DFT results

Formula & Space group & Method & Result & experiment \\
\hline
molybdenum dioxydifluoride & #63 & r2SCAN+rVV10 & E$_{form}$ -2.45 eV atom⁻¹ & MoO2F2 (phase not stated): formation enthalpy -1200 kJ/mol (298 K) \\
Cu1 Sr1 & #63 & r²SCAN & intrinsic resistivity at 300 K 14.2 μΩ-cm & - \\
In3Nb2MoS6 & P-62m & rev-vdW-DF2 & calculated density 5.48 g/cm^3; total density of states (TDOS) at E$_{F}$ 0.26 per eV per atom & - \\
Li1 Sb1 Sr1 & #62 & r2SCAN+rVV10 & minimum optical phonon frequency at q = 0 64 cm-1; highest Γ-point phonon frequency including LO–TO splitting 350 cm-1 & - \\